Simulation summary

Crystal  Theory  Remark  Bond cleavage energy at 0 K [eV]
gas-phase dissociation RhCp(NMe3) → RhCp + NMe3  r2SCAN-D4//ωB97X-D3(BJ)  not checked against measurements  1.30
reaction CrS2(g) → CrS(g) + S(g)  PBE0-D3(BJ)//ωB97X-D3(BJ)  not checked against measurements  3.21
reaction WF2(g) → WF(g) + F(g)  CCSD(T)//ωB97X-D3(BJ)  not checked against measurements; a ground state's spin is unsure  6.39
gas-phase dissociation PEt2 → PEt + C2H5  PBE0-D3(BJ)//ωB97X-D3(BJ)  not checked against measurements  2.74